Formula; Space group; Case; Method; Result; expt.
SnGe₂SiSe₈; P2, monoclinic; -; r²SCAN; calculated bandgap 2.00 eV; -
scheelite HfGeO₄; -; H substitutional on O, substitution level 1/16; r²SCAN; energy of substitution 5.48 eV; -
CaAgF₄; C2/c, monoclinic; neutral F self-interstitial, 24 atoms per supercell, pure elements as reference; GGA-PBEsol; energy of formation -1.19 eV; -
Pd; Fm-3m, cubic; vanadium on a lattice site, substitution level 1/27; r²SCAN; "unit-cell parameter a 3.898 Å; average distance from the impurity site to the 12 nearest atoms 2.707 Å; change in cell volume per atom -0.610 %"; -
RuSb; Pnma, orthorhombic; (010) face, 9.5 Å thick; OFR2; density of states N(E) averaged over approximately EF ± 0.4 eV 1.001 states/eV per atom; -
CaSn₂S₅; P-1, triclinic; (010) face, 12.8 Å thick; GGA-PBEsol; electron affinity χ 5.08 eV; -
BaSr₂GaO₄F; I4/mcm, tetragonal; -; HSE; "calculated maximum bandgap in the neighbourhood of the Fermi energy 5.751 eV; calculated HOMO-LUMO gap 5.751 eV"; -
Ba₂H₃I; P-3m1, trigonal; neutral vacancy on the Ba sublattice, 24 atoms per supercell, pure elements as reference; HSE; energy of formation 3.55 eV; -
HgZn₄STe₄; Imm2, orthorhombic; (100) face, 8.5 Å thick; r²SCAN+D3(BJ); electron affinity χ 3.66 eV; -
Nb₃Cr; C2/m, monoclinic; -; PET-OMat-S (machine-learned potential); mean atomic volume 16.7 Å^3/atom; -
Zn₂SiO₄-V; -; Cd substitutional on Zn (site 2 of 3), substitution level 1/8; HSE; "calculated maximum bandgap in the neighbourhood of the Fermi energy 3.944 eV; calculated HOMO-LUMO gap 3.944 eV"; undoped Zn2SiO4 (willemite, R-3): band gap 5.4 eV
LiGeBiTe₃; P3m1, trigonal; (11-20) face, 6.4 Å thick; GGA-PBEsol; VBM depth below vacuum 4.70 eV; -